Simulation summary

crystal & symmetry & case & theory & remark & defect formation enthalpy ΔH$_{f}$ [eV] \\
\hline
Y$_{4}$Ru$_{3}$Rh & P4/mmm & neutral missing rhodium atom, 32-atom cell, from the pure elements & SevenNet-l3i5 (machine-learned potential) & - & 1.51 \\
In$_{4}$AlP$_{2}$As$_{3}$ & Imm2 & neutral arsenic antisite on the indium site (site 3 of 4), 30-atom cell, from the pure elements & r2SCAN meta-GGA & - & 2.23 \\
Co2AgAl2 & R3m & neutral Co vacancy (next to 6 Al and 6 Co), 35-atom cell, from the pure elements & r2SCAN meta-GGA & - & 1.23 \\
La$_{2}$Pt$_{4}$GeSi$_{3}$ & P$\bar{4}$m2 & neutral interstitial nitrogen, 30-atom cell, from the pure elements & r2SCAN+SOC & doubtful: it includes the strain energy of another functional's geometry & 0.42 \\
Ti$_{2}$CuAl & Pmmm & neutral titanium antisite on the copper site, 32-atom cell, from the pure elements & r2SCAN meta-GGA & - & 0.54 \\
LaGa$_{3}$Al & I4mm & neutral interstitial aluminum, 25-atom cell, from the pure elements & r2SCAN meta-GGA & - & 3.17 \\
AuNiSb & F$\bar{4}$3m & neutral missing antimony atom, 24-atom cell, from the pure elements & r2SCAN+SOC & - & 2.39 \\
Ti$_{4}$C$_{3}$O & Cmmm & neutral missing carbon atom (site 2 of 2), 32-atom cell, from the pure elements & r2SCAN meta-GGA & - & 1.19 \\